[DFT-r2SCAN] Mo3Ta2W in Cmm2: enthalpy of formation = 0.0 eV atom⁻¹
[DFT-r2SCAN] Al2Co3La in P6/mmm (remark: doubtful): largest normal-mode wavenumber at the simulation cell's Brillouin-zone center = 399.2 cm⁻¹
[DFT-r2SCAN] CuIn in Pmma: computed energy gap = 0.0 eV
[r2SCAN+D3(BJ)-ATM] TlK2PO4 in Imm2: lowest optical phonon frequency at Γ (imaginary shown as negative) = 50.10 cm⁻¹, average high-frequency dielectric constant = 3.049, mean long-wavelength refractive index = 1.746
[DFT-r2SCAN] Al4GeAs2Se in I-42m (remark: doubtful: two programs disagree under PBEsol): volume = 23 Å3/atom
[DFT-PBEsol] HgMg3O4 in P-6m2: CBM effective mass = 0.16 m0
[DFT-PBEsol] RbBrF6 in R-3m, +3% biaxial strain in the (10-10) plane: strain-induced change in total energy = 2.175 meV atom⁻¹, average in-plane stress (tensile positive) = 0.631 GPa
[optB88-vdW] SnPt2AgSr in I-4m2: DOS within ~0.2 eV of E_F = 0.452 states/eV per atom
[HSE03] MgMoN2 in P63/mmc: computed energy gap = 1.1 eV
[BEEF-vdW] CsLaMo2O8 in P-3m1 (remark: without LO-TO splitting): highest-frequency Γ mode without LO–TO splitting = 911 cm⁻¹
[PET-MAD-S 1.6 (machine-learned potential)] Au3Li3H4F2 in Cm: enthalpy of formation = -0.9 eV atom⁻¹
[DFT-HSE06] SnCdPb2S4 in R3m: computed energy gap = 0.8 eV
[DFT-PBEsol] SnHgCu2STe2Se in Cm: lowest optical phonon frequency at Γ (imaginary shown as negative) = 33.89 cm⁻¹
[optB88-vdW] MnNi in P4/mmm, on the lattice of MnCu: DOS within ~0.4 eV of E_F = 1.135 states/eV per atom, highest spin moment of any atom = 3.285 Bohr magnetons
[DFT-HSE06] K2Tl3InCl6 in C2 (remark: without LO-TO splitting): highest-frequency Γ mode without LO–TO splitting = 145 cm⁻¹
[MS-B86bl] MoTiReS6 in P3m1: DOS within ~0.2 eV of E_F = 0.377 states/eV per atom, highest spin moment of any atom = 0.349 Bohr magnetons
[LDA+SOC] Al2AsSb in P3m1: volume = 26 Å3/atom
[DFT-PBEsol] La2Te3 in R-3c: bulk modulus B = 41 GPa
[DFT-HSE06] AlInN2 in R3m: computed E_g^dir = 1.945 eV [experiment: Al0.5In0.5N (alloy, wurtzite, P63mc): optical gap 2.56 eV (film, sputtered on sapphire, degenerate n-type 10^20-10^21 cm-3, Burstein-Moss shifted)]
[DFT-HSE06] AuCuPd2V6 in Amm2: DOS within ~0.4 eV of E_F = 0.573 states/eV per atom, energy relative to the composition-weighted average of V3PdCu and V3PdAu in their I4mm forms = 4.429 meV atom⁻¹
[r2SCAN+SOC] Na2TiCrS4 in P2/m: magnetic moment per atom = 0.5 Bohr magnetons per atom
[Stillinger-Weber (force field)] Zn5HgCdTe7 in R3m: bulk modulus B = 50 GPa
[PET-OMAD-S (machine-learned potential)] AlGa3Se6 in P1: enthalpy of formation = -0.6 eV atom⁻¹
[DFT-r2SCAN] Ag2Cs2SiC3 in Pmm2 (remark: doubtful): reciprocal of the direction-averaged inverse hole effective mass = 1.357 m0
[DFT (LDA)] Ta2CN in Cmc21: enthalpy of formation = -1.1 eV atom⁻¹
[DFT-HSE06] Ge5S2Se2Te in R3m: CBM effective mass = 0.25 m0
[HSE06+D3(BJ)] Zr6Se3S in Amm2: volume = 20 Å3/atom
[DFT-PBEsol] Ag2Au2ZrScMg2 in P-4m2: enthalpy of formation = -0.5 eV atom⁻¹
[DFT-r2SCAN] ZnAg2SiO4 in I-42m: enthalpy of formation = -1.6 eV atom⁻¹
[SG4] PdWSi2 in P4/mmm: in-plane ρ_0 × λ (⊥ c) = 9.605 10⁻¹⁶ Ω m², ρλ product along [001] = 20.05 10⁻¹⁶ Ω m²
[DFT-HSE06] Ca2RbCsAs2 in P4mm: computed energy gap = 2.0 eV
[DFT-HSE06] YNi2Si2 in I4/mmm, +1% biaxial strain in the (110) plane: computed energy gap = 0.0 eV